Relaxed structures from a DFT study of these cases:
- a Si vacancy with added 3 H near the interface of SiO2 on Si0.75Ge0.25(001) strained to Si
- a Si vacancy near the interface of SiO2 on Si0.75Ge0.25(001) strained to Si

They can include metastable forms and reference structures, such as a clean host or a free molecule. Learned potentials proposed many of the starting structures, and made any amorphous part.

A periodic cell (Ge20H9O69Si112, charge -1), relaxed in r2SCAN:
210
Lattice="10.8886 0 0 0 10.8886 0 0.5327 0.1803 30.2467" pbc="T T T"
O 2.819 8.202 0.133
O 8.335 2.713 0.231
Si 4.405 4.127 0.643
Si 1.66 7.11 0.584
Si 3.939 9.325 0.618
Si 1.285 1.291 0.708
Si 7.457 7.387 0.747
Si 9.146 9.112 0.738
Si 7.255 1.575 0.756
Si 9.446 3.785 0.825
Si 2.813 5.426 1.841
Si 5.585 8.212 1.931
Si 2.832 0.047 1.959
Si 5.691 2.78 2.047
Si 8.327 5.531 1.95
Si 0.103 8.214 1.952
Si 8.296 10.859 2.086
Si 0.051 2.62 2.171
Si 4.222 1.41 3.312
Si 1.505 4.081 3.312
Si 4.21 6.785 3.252
Si 1.478 9.561 3.334
Si 7.011 4.16 3.389
Si 9.708 6.812 3.355
Si 6.857 9.558 3.397
Si 9.62 1.286 3.512
Si 2.877 8.181 4.648
Si 2.884 2.766 4.697
Ge 0.144 5.425 4.748
Ge 5.544 5.456 4.735
Si 8.306 8.19 4.691
Ge 5.514 0.031 4.778
Si 8.32 2.766 4.774
Ge 0.134 10.828 4.833
Ge 1.532 1.403 6.142
Si 4.199 4.083 6.142
Ge 1.539 6.843 6.121
Ge 6.959 6.849 6.134
Si 4.164 9.51 6.134
Ge 6.937 1.417 6.165
Si 9.672 4.073 6.17
Si 9.618 9.474 6.173
Si 0.141 2.74 7.543
Si 5.552 2.762 7.539
Si 8.314 5.441 7.515
Si 2.877 5.451 7.523
Si 5.559 8.205 7.516
Si 11.009 8.16 7.528
Si 2.852 10.879 7.53
Si 8.301 10.883 7.522
Si 4.196 1.386 8.872
Si 9.656 1.363 8.876
Si 1.529 4.078 8.888
Si 6.952 4.091 8.885
Si 4.207 6.843 8.882
Si 9.661 6.797 8.885
Si 1.483 9.523 8.886
Si 6.933 9.543 8.89
Si 8.308 2.72 10.241
Si 8.321 8.189 10.226
Si 2.893 2.744 10.275
Ge 11.034 5.42 10.271
Ge 5.564 5.453 10.264
Si 2.851 8.191 10.264
Ge 5.535 10.911 10.272
Ge 10.987 10.864 10.288
Si 9.661 4.026 11.632
Ge 1.547 1.36 11.676
Ge 6.915 1.419 11.697
Si 4.229 4.087 11.695
Ge 6.972 6.838 11.66
Ge 1.483 6.856 11.699
Si 9.665 9.444 11.675
Si 4.16 9.568 11.675
Si 11.04 2.716 13.028
Si 8.342 5.4 12.98
Si 5.553 8.233 12.986
Si 8.257 10.818 12.971
Si 2.902 5.46 13.052
Si 10.82 7.984 13.102
Si 5.578 2.815 13.161
Si 2.864 10.896 13.152
H 9.375 6.372 13.543
Si 1.378 9.376 14.229
Si 9.627 1.285 14.254
Si 1.566 4.053 14.389
Si 4.262 6.896 14.378
Si 6.847 9.571 14.407
Si 4.208 1.45 14.536
Si 7.041 4.176 14.489
H 8.871 7.28 15.224
H 10.253 6.255 15.328
Si 10.919 10.71 15.553
Si 8.405 2.665 15.699
Si 2.77 8.168 15.684
Ge 5.793 5.749 15.826
Si 3.043 2.985 15.925
Si 8.105 8.323 15.922
Ge 5.577 10.955 15.906
Ge 0.319 5.276 15.973
O 1.111 0.812 16.304
Si 10.104 3.518 17.066
Si 4.243 4.608 17.075
Si 3.928 9.639 17.066
Si 9.426 9.777 17.103
Si 7.326 1.184 17.151
Si 1.875 6.566 17.171
O 2.341 2.595 17.421
Si 0.856 1.923 17.45
Ge 6.841 7.201 17.568
O 3.13 5.652 17.704
O 8.428 10.968 17.677
H 3.012 10.568 17.783
O 5.047 3.963 18.341
H 9.668 3.843 18.44
O 10.034 8.993 18.422
O 6.846 2.023 18.472
O 1.141 7.221 18.478
Si 5.243 8.576 18.628
O 0.438 1.126 18.803
Si 6.349 3.42 19.11
O 7.562 4.504 19.166
O 9.59 6.446 19.176
Si 10.651 7.689 19.168
Si 8.007 6.066 19.381
O 5.889 9.853 19.473
O 4.614 7.593 19.797
Si 10.972 1.212 20.367
O 5.868 3.13 20.616
O 9.373 1.157 20.702
O 11.038 8.139 20.68
O 0.687 2.603 20.903
O 4.658 0.811 21.047
O 7.763 6.364 20.981
Si 5.639 10.42 20.968
O 0.735 10.773 21.051
O 3.276 3.001 21.234
Si 4.524 7.708 21.406
Si 4.732 2.372 21.468
O 1.596 4.981 21.639
Si 10.945 9.427 21.648
O 7.059 10.898 21.552
Si 8.612 0.259 21.828
Si 1.796 3.36 21.788
O 3.01 7.319 21.824
O 4.945 9.223 21.83
O 9.366 9.717 21.906
O 5.503 6.678 22.172
Si 7.006 6.14 22.398
Si 2.318 6.076 22.587
O 7 4.581 22.866
O 5.214 2.564 23.007
O 0.792 9.124 23.048
O 8.737 1.003 23.254
O 1.546 2.834 23.295
O 3.478 5.247 23.357
O 7.662 6.999 23.611
O 1.313 6.642 23.714
Si 6.219 3.532 23.832
H 2.011 3.242 24.033
Si 0.647 8.025 24.216
O 9.994 7.73 24.495
Si 8.097 1.227 24.71
O 7.219 2.587 24.681
O 5.365 4.398 24.904
Si 3.934 5.133 24.892
Si 8.55 7.227 24.942
O 7.193 10.817 25.125
O 2.772 4.205 25.551
O 4.039 6.594 25.562
O 1.33 8.568 25.558
O 9.33 1.443 25.735
O 8.68 5.819 25.749
O 7.947 8.384 25.914
O 5.433 8.854 25.937
H 2.794 10.58 26.033
Si 6.879 9.582 26.139
O 0.758 2.708 26.379
Si 4.546 7.684 26.649
Si 2.131 9.434 26.663
Si 2.033 3.583 26.845
Si 10.156 2.247 26.86
O 9.349 3.618 27.201
Si 8.955 5.195 27.22
O 3.257 8.425 27.293
O 3.102 2.631 27.589
O 6.922 10.219 27.633
O 5.264 4.182 27.652
O 1.624 4.812 27.798
O 5.416 6.859 27.751
O 1.098 9.983 27.781
O 10.172 6.042 27.905
O 5.366 1.474 27.964
O 10.349 1.206 28.092
O 7.596 5.355 28.072
Si 4.558 2.843 28.257
Si 6.013 5.465 28.333
Si 6.15 0.259 28.713
Si 0.572 5.554 28.773
Si 11.02 10.788 28.799
O 9.911 9.765 29.4
O 1.372 6.759 29.493
O 5.101 10.213 29.519
H 7.707 7.342 29.556
O 7.221 0.958 29.69
O 4.42 3.136 29.842
O 10.913 4.471 29.829
O 5.75 5.391 29.935
H 2.34 2.415 29.964
O 0.953 0.364 30.103

A periodic cell (Ge20H9O69Si112, charge -1), relaxed in r2SCAN:
210
Lattice="10.8886 0 0 0 10.8886 0 0.5327 0.1803 30.2467" pbc="T T T"
O 2.816 8.201 0.133
O 8.332 2.71 0.231
Si 4.402 4.123 0.64
Si 1.657 7.108 0.584
Si 3.935 9.323 0.619
Si 1.282 1.29 0.709
Si 7.452 7.385 0.748
Si 9.143 9.109 0.737
Si 7.252 1.572 0.755
Si 9.442 3.783 0.825
Si 2.811 5.424 1.84
Si 5.581 8.211 1.932
Si 2.828 0.045 1.959
Si 5.688 2.777 2.046
Si 8.322 5.528 1.951
Si 0.099 8.21 1.951
Si 8.293 10.856 2.085
Si 0.047 2.618 2.171
Si 4.219 1.409 3.312
Si 1.502 4.08 3.312
Si 4.206 6.782 3.252
Si 1.472 9.558 3.332
Si 7.005 4.157 3.39
Si 9.705 6.809 3.354
Si 6.854 9.557 3.398
Si 9.615 1.284 3.512
Si 2.872 8.178 4.646
Si 2.882 2.766 4.697
Ge 0.14 5.422 4.748
Ge 5.539 5.453 4.736
Si 8.304 8.188 4.69
Ge 5.512 0.031 4.778
Si 8.314 2.762 4.774
Ge 0.128 10.825 4.832
Ge 1.528 1.401 6.137
Si 4.195 4.081 6.147
Ge 1.537 6.839 6.122
Ge 6.959 6.846 6.131
Si 4.159 9.508 6.128
Ge 6.933 1.416 6.171
Si 9.666 4.071 6.169
Si 9.612 9.474 6.175
Si 0.135 2.736 7.537
Si 5.553 2.766 7.547
Si 2.873 5.449 7.53
Si 8.309 5.436 7.519
Si 5.556 8.202 7.506
Si 11.004 8.156 7.524
Si 2.853 10.882 7.522
Si 8.297 10.882 7.53
Si 4.192 1.386 8.872
Si 9.64 1.381 8.88
Si 1.518 4.071 8.887
Si 6.951 4.092 8.901
Si 4.227 6.831 8.879
Si 9.657 6.795 8.884
Si 1.482 9.523 8.872
Si 6.919 9.537 8.888
Si 2.88 8.204 10.232
Si 8.284 8.158 10.221
Si 2.891 2.746 10.274
Si 8.32 2.75 10.273
Ge 10.998 5.386 10.271
Ge 5.589 5.468 10.294
Ge 5.534 10.916 10.274
Ge 10.999 10.89 10.263
Ge 1.548 6.801 11.61
Si 9.606 9.5 11.598
Ge 1.537 1.372 11.68
Ge 6.907 1.432 11.697
Si 4.236 4.079 11.692
Si 9.61 4.086 11.716
Ge 7.03 6.791 11.736
Si 4.167 9.562 11.677
Si 10.964 8.116 12.894
Si 11.025 2.73 13.026
Si 5.566 8.223 12.98
Si 8.238 10.829 12.98
Si 2.912 5.448 13.056
Si 2.848 10.887 13.144
Si 5.563 2.805 13.169
Si 8.502 5.547 13.178
H 10 7.074 13.494
Si 9.62 1.292 14.255
Si 1.39 9.384 14.295
Si 1.559 4.052 14.391
Si 7.062 4.187 14.424
Si 4.273 6.89 14.374
Si 6.834 9.572 14.412
Si 4.185 1.439 14.536
H 8.871 7.308 15.172
H 10.214 6.224 15.326
Si 10.89 10.718 15.572
Si 8.379 2.671 15.685
Si 2.785 8.141 15.702
Ge 5.797 5.716 15.808
Si 3.034 2.982 15.928
Si 8.107 8.329 15.918
Ge 5.565 10.957 15.907
Ge 0.311 5.277 15.972
O 1.099 0.807 16.31
Si 7.317 1.189 17.15
Si 10.087 3.514 17.051
Si 4.241 4.603 17.074
Si 3.929 9.631 17.073
Si 9.406 9.779 17.121
Si 1.867 6.551 17.183
O 2.326 2.597 17.422
Si 0.842 1.925 17.451
Ge 6.842 7.181 17.548
O 3.124 5.64 17.711
O 8.412 10.972 17.69
H 3.003 10.549 17.791
O 5.041 3.965 18.346
H 9.657 3.846 18.425
O 10.023 8.992 18.434
O 6.835 2.023 18.473
O 1.135 7.221 18.483
Si 5.255 8.562 18.623
O 0.423 1.127 18.802
Si 6.342 3.419 19.114
O 7.558 4.499 19.172
O 9.587 6.442 19.181
Si 10.644 7.686 19.175
Si 8.002 6.061 19.379
O 5.895 9.841 19.469
O 4.628 7.577 19.79
Si 10.963 1.208 20.368
O 5.861 3.127 20.619
O 9.364 1.152 20.705
O 11.034 8.135 20.686
O 0.68 2.598 20.905
O 4.658 0.803 21.038
O 7.754 6.364 20.979
Si 5.637 10.411 20.963
O 0.729 10.77 21.047
O 3.269 2.989 21.238
Si 4.522 7.698 21.398
Si 4.728 2.363 21.467
O 1.591 4.974 21.639
O 7.054 10.887 21.556
Si 10.943 9.425 21.652
Si 8.607 0.254 21.832
Si 1.791 3.352 21.79
O 3.007 7.309 21.809
O 4.937 9.215 21.821
O 9.365 9.714 21.913
O 5.496 6.671 22.174
Si 7 6.134 22.397
Si 2.315 6.071 22.581
O 6.994 4.575 22.865
O 5.213 2.552 23.007
O 0.794 9.126 23.05
O 8.73 1.001 23.256
O 1.539 2.828 23.297
O 3.474 5.243 23.353
O 7.654 6.992 23.611
O 1.314 6.642 23.71
Si 6.214 3.525 23.831
H 2 3.238 24.036
Si 0.643 8.022 24.214
O 9.988 7.724 24.481
Si 8.093 1.225 24.713
O 7.215 2.585 24.684
O 5.357 4.39 24.902
Si 3.928 5.13 24.888
Si 8.547 7.223 24.938
O 7.19 10.815 25.128
O 2.764 4.208 25.549
O 4.038 6.59 25.558
O 1.315 8.56 25.564
O 9.327 1.441 25.736
O 8.681 5.816 25.747
O 7.948 8.381 25.911
O 5.432 8.849 25.937
H 2.785 10.573 26.023
Si 6.878 9.578 26.14
O 0.755 2.706 26.38
Si 4.543 7.681 26.647
Si 2.125 9.429 26.661
Si 2.031 3.581 26.844
Si 10.153 2.245 26.862
O 9.346 3.616 27.202
Si 8.954 5.194 27.218
O 3.253 8.422 27.288
O 3.103 2.629 27.583
O 5.266 4.177 27.65
O 6.92 10.213 27.635
O 1.623 4.807 27.801
O 5.41 6.856 27.75
O 1.098 9.983 27.782
O 10.172 6.04 27.904
O 5.365 1.47 27.963
O 10.345 1.204 28.093
O 7.594 5.357 28.069
Si 4.558 2.839 28.253
Si 6.011 5.463 28.331
Si 6.149 0.255 28.713
Si 0.57 5.552 28.774
Si 11.017 10.786 28.8
O 9.909 9.762 29.399
O 1.37 6.758 29.492
O 5.099 10.211 29.52
H 7.701 7.341 29.557
O 7.219 0.955 29.689
O 4.416 3.133 29.839
O 10.909 4.471 29.831
O 5.749 5.388 29.933
H 2.336 2.413 29.964
O 0.949 0.363 30.104

A periodic cell (Ge20H9O69Si112, net moment 1 μB), relaxed in r2SCAN:
210
Lattice="10.8886 0 0 0 10.8886 0 0.5327 0.1803 30.2467" pbc="T T T"
O 2.821 8.206 0.135
O 8.337 2.719 0.234
Si 4.405 4.127 0.633
Si 1.66 7.113 0.576
Si 3.941 9.329 0.614
Si 1.284 1.293 0.701
Si 7.258 1.578 0.748
Si 7.457 7.388 0.744
Si 9.147 9.112 0.732
Si 9.449 3.791 0.822
Si 2.814 5.429 1.833
Si 8.328 5.535 1.949
Si 0.103 8.216 1.947
Si 5.587 8.215 1.926
Si 2.834 0.051 1.953
Si 5.693 2.782 2.04
Si 8.299 10.861 2.079
Si 0.055 2.624 2.167
Si 4.211 6.787 3.243
Si 4.224 1.415 3.305
Si 1.509 4.085 3.306
Si 1.478 9.564 3.325
Si 7.01 4.163 3.382
Si 9.711 6.817 3.352
Si 6.859 9.563 3.389
Si 9.621 1.289 3.503
Si 2.879 8.185 4.636
Si 2.888 2.772 4.69
Ge 0.147 5.427 4.741
Ge 5.543 5.459 4.726
Si 8.309 8.198 4.683
Ge 5.517 0.037 4.769
Si 8.321 2.768 4.764
Ge 0.135 10.831 4.822
Ge 1.534 1.406 6.127
Si 4.204 4.087 6.138
Ge 1.546 6.845 6.111
Ge 6.962 6.852 6.119
Si 4.164 9.515 6.118
Ge 6.938 1.424 6.159
Si 9.674 4.076 6.159
Si 9.618 9.485 6.167
Si 0.143 2.741 7.526
Si 5.558 2.77 7.539
Si 8.313 5.442 7.503
Si 2.881 5.454 7.518
Si 5.562 8.209 7.493
Si 11.014 8.165 7.51
Si 2.859 10.889 7.513
Si 8.3 10.894 7.52
Si 4.197 1.392 8.864
Si 9.65 1.386 8.871
Si 1.531 4.072 8.874
Si 6.961 4.099 8.889
Si 4.231 6.843 8.867
Si 9.662 6.802 8.862
Si 1.489 9.528 8.861
Si 6.919 9.55 8.873
Ge 11.021 5.408 10.241
Si 2.888 8.214 10.222
Si 8.301 8.18 10.191
Si 2.898 2.749 10.269
Si 8.314 2.745 10.261
Ge 5.578 5.456 10.276
Ge 5.537 10.923 10.267
Ge 11.009 10.895 10.252
Ge 1.569 6.798 11.599
Si 9.6 9.519 11.586
Ge 1.542 1.375 11.672
Ge 6.91 1.432 11.698
Si 4.235 4.084 11.697
Si 9.678 4.057 11.67
Ge 6.988 6.859 11.684
Si 4.168 9.572 11.67
Si 10.992 8.144 12.848
Si 11.044 2.718 13.042
Si 8.311 5.386 13.001
Si 5.549 8.243 12.997
Si 8.236 10.832 12.986
Si 2.911 5.447 13.065
Si 2.848 10.89 13.136
Si 5.559 2.8 13.166
H 10.106 7.194 13.587
Si 9.619 1.292 14.259
Si 1.396 9.395 14.301
Si 1.564 4.047 14.403
Si 4.267 6.89 14.38
Si 6.834 9.576 14.423
Si 4.183 1.431 14.548
Si 7.021 4.162 14.508
H 8.857 7.3 15.193
H 10.161 6.155 15.305
Si 10.886 10.72 15.58
Si 8.393 2.656 15.714
Si 2.783 8.143 15.707
Ge 5.779 5.742 15.844
Si 3.033 2.97 15.938
Si 8.089 8.321 15.931
Ge 5.558 10.95 15.92
Ge 0.29 5.257 15.975
O 1.099 0.809 16.309
Si 10.094 3.5 17.086
Si 4.226 4.596 17.089
Si 3.919 9.63 17.086
Si 9.403 9.771 17.128
Si 7.304 1.18 17.166
Si 1.844 6.556 17.178
O 2.332 2.585 17.43
Si 0.849 1.909 17.474
Ge 6.838 7.189 17.578
O 3.091 5.627 17.696
O 8.401 10.96 17.687
H 2.986 10.555 17.784
O 5.031 3.968 18.355
O 10.015 8.985 18.435
O 6.821 2.024 18.475
H 9.656 3.844 18.453
O 1.12 7.222 18.476
Si 5.24 8.568 18.644
O 0.429 1.1 18.811
Si 6.331 3.418 19.129
O 7.55 4.497 19.166
O 9.581 6.437 19.179
Si 10.637 7.684 19.188
Si 8.002 6.053 19.399
O 5.882 9.847 19.475
O 4.611 7.576 19.795
Si 10.967 1.195 20.384
O 5.854 3.125 20.628
O 9.367 1.137 20.705
O 11.031 8.132 20.691
O 0.682 2.592 20.898
O 7.754 6.356 20.99
Si 5.635 10.409 20.979
O 4.659 0.801 21.051
O 0.736 10.76 21.062
O 3.266 2.983 21.242
Si 4.512 7.692 21.41
Si 4.723 2.36 21.485
O 1.587 4.968 21.643
O 7.058 10.875 21.558
Si 10.946 9.418 21.671
Si 8.609 0.247 21.843
Si 1.787 3.347 21.797
O 2.997 7.302 21.815
O 4.933 9.207 21.826
O 9.369 9.708 21.926
O 5.492 6.662 22.168
Si 6.994 6.128 22.41
Si 2.311 6.062 22.592
O 6.992 4.567 22.868
O 5.21 2.55 23.02
O 0.802 9.111 23.061
O 8.731 1.005 23.258
O 1.53 2.817 23.299
O 3.477 5.236 23.354
O 7.641 6.991 23.619
O 1.313 6.629 23.724
Si 6.215 3.522 23.844
H 1.986 3.225 24.043
Si 0.64 8.008 24.227
O 9.982 7.714 24.472
Si 8.096 1.223 24.719
O 7.216 2.582 24.692
O 5.36 4.393 24.909
Si 3.929 5.128 24.892
Si 8.543 7.219 24.944
O 7.195 10.81 25.126
O 2.764 4.204 25.549
O 4.036 6.592 25.557
O 1.302 8.545 25.582
O 9.33 1.438 25.742
O 8.677 5.81 25.749
O 7.951 8.378 25.918
O 5.436 8.849 25.935
H 2.775 10.564 26.005
Si 6.881 9.575 26.14
O 0.755 2.707 26.383
Si 4.545 7.682 26.645
Si 2.123 9.425 26.661
Si 2.032 3.581 26.846
Si 10.155 2.246 26.865
O 9.347 3.615 27.209
Si 8.954 5.192 27.221
O 3.257 8.425 27.289
O 3.104 2.63 27.588
O 6.924 10.213 27.634
O 5.268 4.18 27.653
O 5.412 6.858 27.749
O 1.627 4.81 27.802
O 1.108 9.989 27.79
O 10.172 6.041 27.904
O 5.37 1.474 27.962
O 10.349 1.208 28.101
O 7.597 5.359 28.076
Si 4.56 2.841 28.252
Si 6.013 5.466 28.329
Si 6.154 0.259 28.708
Si 0.574 5.558 28.768
Si 11.021 10.789 28.8
O 9.912 9.761 29.398
O 1.372 6.765 29.489
O 5.106 10.218 29.522
H 7.707 7.339 29.555
O 7.225 0.959 29.687
O 4.42 3.133 29.841
O 10.919 4.481 29.836
O 5.749 5.394 29.934
H 2.335 2.413 29.952
O 0.944 0.361 30.116

A periodic cell (Ge20H9O69Si112, net moment 1 μB), relaxed in r2SCAN:
210
Lattice="10.8886 0 0 0 10.8886 0 0.5327 0.1803 30.2467" pbc="T T T"
O 2.816 8.198 0.137
O 8.332 2.71 0.233
Si 4.4 4.121 0.633
Si 1.656 7.105 0.579
Si 3.936 9.321 0.613
Si 1.28 1.285 0.702
Si 7.252 1.57 0.749
Si 7.452 7.38 0.741
Si 9.142 9.105 0.73
Si 9.445 3.782 0.819
Si 2.809 5.421 1.835
Si 8.322 5.526 1.945
Si 0.097 8.207 1.947
Si 5.581 8.206 1.925
Si 2.829 0.042 1.953
Si 5.687 2.774 2.04
Si 8.293 10.852 2.079
Si 0.049 2.616 2.166
Si 4.206 6.779 3.243
Si 4.218 1.405 3.305
Si 1.503 4.075 3.306
Si 1.472 9.555 3.325
Si 7.006 4.154 3.381
Si 9.702 6.806 3.351
Si 6.852 9.553 3.389
Si 9.616 1.279 3.503
Si 2.872 8.175 4.637
Si 2.88 2.76 4.69
Ge 0.139 5.416 4.741
Ge 5.538 5.448 4.725
Si 8.3 8.185 4.683
Si 8.315 2.758 4.763
Ge 0.128 10.821 4.822
Ge 5.509 10.913 4.77
Ge 1.527 1.393 6.13
Si 4.196 4.077 6.134
Ge 1.536 6.835 6.109
Ge 6.951 6.842 6.123
Si 4.155 9.504 6.122
Ge 6.932 1.412 6.154
Si 9.667 4.062 6.161
Si 9.613 9.47 6.163
Si 0.137 2.726 7.532
Si 5.547 2.755 7.532
Si 2.872 5.444 7.512
Si 8.305 5.43 7.502
Si 5.55 8.198 7.501
Si 11.006 8.153 7.512
Si 2.848 10.874 7.52
Si 8.294 10.878 7.511
Si 4.189 1.38 8.865
Si 9.644 1.357 8.869
Si 1.529 4.063 8.872
Si 6.948 4.083 8.877
Si 4.207 6.831 8.871
Si 9.655 6.79 8.862
Si 1.477 9.512 8.874
Si 6.916 9.542 8.872
Si 8.299 2.713 10.237
Ge 11.012 5.392 10.238
Si 2.864 8.198 10.247
Si 8.292 8.168 10.191
Si 2.89 2.737 10.27
Ge 5.559 5.441 10.257
Ge 5.527 10.908 10.267
Ge 10.999 10.87 10.275
Si 9.663 4.011 11.627
Ge 1.532 6.773 11.638
Ge 6.956 6.839 11.649
Si 9.584 9.484 11.62
Ge 1.54 1.364 11.68
Ge 6.901 1.42 11.694
Si 4.23 4.075 11.691
Si 4.162 9.562 11.679
Si 8.332 5.394 12.947
Si 10.999 8.154 12.896
Si 11.04 2.717 13.038
Si 5.556 8.233 12.995
Si 8.231 10.832 12.991
Si 2.919 5.437 13.07
Si 2.871 10.907 13.146
Si 5.576 2.815 13.163
H 9.323 6.303 13.6
Si 9.621 1.29 14.26
Si 1.413 9.409 14.309
Si 1.569 4.046 14.403
Si 4.273 6.889 14.383
Si 6.84 9.573 14.425
Si 7.043 4.18 14.494
Si 4.209 1.454 14.557
H 8.961 7.382 15.225
H 10.28 6.277 15.329
Si 10.903 10.736 15.587
Si 8.406 2.673 15.709
Si 2.8 8.153 15.712
Ge 5.802 5.75 15.84
Si 3.046 2.988 15.947
Si 8.119 8.355 15.942
Ge 5.579 10.96 15.923
Ge 0.334 5.288 15.978
O 1.106 0.85 16.298
Si 10.103 3.538 17.071
Si 4.25 4.612 17.096
Si 3.938 9.642 17.086
Si 9.423 9.803 17.146
Si 7.324 1.199 17.172
Si 1.879 6.568 17.197
O 2.343 2.607 17.439
Si 0.855 1.941 17.47
Ge 6.864 7.2 17.573
O 8.431 0.108 17.707
O 3.136 5.656 17.718
H 3 10.563 17.783
H 9.66 3.882 18.436
O 5.051 3.978 18.36
O 10.034 9.002 18.446
O 6.836 2.038 18.481
O 1.141 7.236 18.487
Si 5.262 8.578 18.641
O 0.423 1.122 18.799
Si 6.349 3.431 19.136
O 7.568 4.51 19.173
O 9.598 6.453 19.187
Si 10.655 7.698 19.195
Si 8.019 6.066 19.404
O 5.899 9.861 19.471
O 4.639 7.584 19.793
Si 10.975 1.214 20.376
O 5.872 3.136 20.636
O 9.377 1.161 20.709
O 11.047 8.146 20.7
O 0.698 2.61 20.883
O 4.668 0.814 21.046
O 7.767 6.366 20.995
Si 5.646 10.423 20.974
O 0.744 10.777 21.052
O 3.28 3.001 21.24
Si 4.529 7.703 21.407
Si 4.734 2.372 21.484
O 1.598 4.985 21.633
O 7.068 10.893 21.553
Si 10.957 9.438 21.67
Si 8.618 0.265 21.842
Si 1.798 3.364 21.787
O 3.013 7.316 21.807
O 4.948 9.22 21.821
O 9.378 9.727 21.921
O 5.504 6.672 22.171
Si 7.005 6.136 22.414
Si 2.321 6.078 22.584
O 7 4.577 22.875
O 5.217 2.558 23.021
O 0.806 9.136 23.066
O 8.732 1.017 23.261
O 1.534 2.833 23.287
O 3.48 5.248 23.352
O 7.653 7.001 23.621
O 1.32 6.649 23.71
Si 6.219 3.53 23.847
H 1.991 3.236 24.034
Si 0.648 8.024 24.224
O 9.992 7.724 24.477
Si 8.094 1.228 24.722
O 7.217 2.589 24.699
O 5.36 4.401 24.91
Si 3.927 5.133 24.891
Si 8.553 7.227 24.946
O 7.191 10.814 25.124
O 2.764 4.204 25.543
O 4.03 6.594 25.562
O 1.314 8.553 25.58
O 9.327 1.435 25.746
O 8.683 5.817 25.751
O 7.959 8.386 25.919
O 5.439 8.844 25.933
H 2.781 10.574 26.019
Si 6.881 9.577 26.138
O 0.754 2.704 26.377
Si 4.546 7.683 26.647
Si 2.129 9.431 26.666
Si 2.03 3.579 26.839
Si 10.155 2.245 26.865
O 9.349 3.616 27.207
Si 8.953 5.192 27.221
O 3.262 8.43 27.295
O 3.1 2.628 27.583
O 6.92 10.213 27.633
O 5.264 4.176 27.652
O 1.622 4.807 27.796
O 5.412 6.856 27.751
O 1.107 9.986 27.793
O 10.168 6.04 27.911
O 5.363 1.47 27.964
O 10.352 1.208 28.102
O 7.594 5.353 28.073
Si 4.554 2.838 28.251
Si 6.01 5.462 28.329
Si 6.148 0.255 28.708
Si 0.571 5.551 28.769
Si 11.017 10.785 28.801
O 9.906 9.758 29.396
O 1.371 6.756 29.491
O 5.1 10.21 29.521
H 7.702 7.333 29.552
O 7.218 0.953 29.689
O 4.411 3.13 29.84
O 10.918 4.47 29.833
O 5.747 5.387 29.934
H 2.332 2.402 29.951
O 0.936 0.353 30.12
